First-principles data

According to DFT-PBEsol, Fe4 S7 Te1 in R3, #146 (remark: doubtful: it includes the strain energy of another functional's geometry) has a mixing energy relative to FeTe2 and FeS2 in the Pa-3 structure of 93.46 meV atom⁻¹.
According to DFT (LDA), Fe4Te3S5 in R3 (remark: doubtful: it includes the strain energy of another functional's geometry) has a mixing energy relative to FeTe2 and FeS2 in the Pa-3 structure of 106.8 meV atom⁻¹.